First-principles data

PBEsol run on CuAl [Pmma, #51] finished: near-Fermi-level density of states (DOS, window half-width ≈ 0.4 eV) = 0.221 states/eV per atom, Hill shear modulus = 52.65 GPa, Young's modulus (Voigt–Reuss–Hill average) = 138.9 GPa, ω_max(Γ) of the simulation cell = 326.5 cm⁻¹, Hill-averaged Poisson ratio = 0.319, aggregate compressional wave velocity VP = 5.850 km/s [experimental value: CuAl (body-centred orthorhombic): Young's modulus 138 GPa]
LAK run on Sr2AuCu [Amm2, #38] (remark: doubtful: it includes the strain energy of another functional's geometry) finished: E_form = -0.5 eV/atom
HSE06 run on Pt3Au2 [R-3m, #166] finished: E_form = 0.0 eV/atom
HSE06 run on CsRbCd2Bi2 [P4mm, #99], on the lattice of CsRbMg2Bi2 finished: near-Fermi-level density of states (DOS, window half-width ≈ 0.2 eV) = 0.065 states/eV per atom
LAK run on CaScCu2Ge2 [P-3m1, #164] finished: computed band gap = 0.0 eV
PET-MAD-S 1.6 (machine-learned potential) run on PdPt5Ag2 [Immm, #71] finished: E_form = 0.0 eV/atom
LCBOP (force field) run on C (carbon) [Fd-3m, #227], +1.2% uniaxial strain along [111] finished: strain-induced change in total energy = 2.966 meV atom⁻¹, stress along the uniaxial loading direction (positive for tension) = 13.92 GPa
PBEsol on HSE06 bands with spin–orbit coupling run on CaZrN2 [R-3m] (remark: doubtful) finished: electron mobility averaged over all directions at 300 K = 315.5 cm²/(V s), 300 K electron mobility parallel to the basal plane = 322.9 cm²/(V s), electron mobility along the c axis at 300 K = 300.6 cm²/(V s), directionally averaged hole mobility at 300 K = 158.7 cm²/(V s), hole mobility in the ab plane at 300 K = 189.7 cm²/(V s), μh along c at 300 K = 96.76 cm²/(V s)
LDA run on Rh2CdZn3 [Cmmm] finished: E_form = -0.3 eV/atom
MACE-MPA-0 (machine-learned potential) run on ScTaO4 (scandium tantalate) [C2/m, #12] finished: E_form = -3.4 eV/atom
PBEsol run on CsKPdGe2 [P-6m2], -1% biaxial strain in the (10-10) plane finished: strain-induced change in total energy = 2.253 meV atom⁻¹, average in-plane stress (tensile positive) = -0.897 GPa
BLYP run on Sr4SnTe5 [R-3m, #166] (remark: doubtful: it includes the strain energy of another functional's geometry) finished: E_form = -1.5 eV/atom
PET-OMat-S (machine-learned potential) run on Ti3Zn2Ga [P-3m1, #164] finished: minimum optical phonon frequency ω_min at the Γ point (imaginary modes negative) = 90.26 cm⁻¹
r²SCAN run on ZrTiNi2Ge4 [P4mm, #99], at 15 GPa finished: near-Fermi-level density of states (DOS, window half-width ≈ 0.2 eV) = 0.620 states/eV per atom
r²SCAN run on TiNb2Au9 [P-3m1, #164] finished: E_form = 0.1 eV/atom
LDA run on Hf2ZrWN4 [Pmm2, #25] finished: near-Fermi-level density of states (DOS, window half-width ≈ 0.2 eV) = 0.366 states/eV per atom
HSE06 run on Cu2OSe [I-42d, #122] finished: minimum optical phonon frequency ω_min at the Γ point (imaginary modes negative) = -25.37 cm⁻¹
PBEsol run on La2PdGa [Amm2, #38] finished: Hill-averaged Poisson ratio = 0.432, aggregate compressional wave velocity VP = 3.161 km/s
HSE06 run on D03 Fe3Ga [Fm-3m, #225], at 4 GPa finished: minimum optical phonon frequency ω_min at the Γ point (imaginary modes negative) = 185.3 cm⁻¹
PET-OMAD-S (machine-learned potential) run on cubic perovskite CsCaCl3 [Pm-3m] finished: E_form = -2.3 eV/atom
HSE06+D3(BJ) run on ScInTe3 [Cmc21] finished: average volume per atom = 31 Å^3/atom
PBEsol run on Cs2Li2OIBr [I4mm, #107] finished: CBM effective mass = 0.59 m₀
r²SCAN run on W3Te4 [P63/m, #176], +1.5% uniaxial strain along [1-100] finished: average volume per atom = 25 Å^3/atom
PET-OMAD-S (machine-learned potential) run on In2Al2NSb3 [P3m1, #156] finished: minimum optical phonon frequency ω_min at the Γ point (imaginary modes negative) = 31.14 cm⁻¹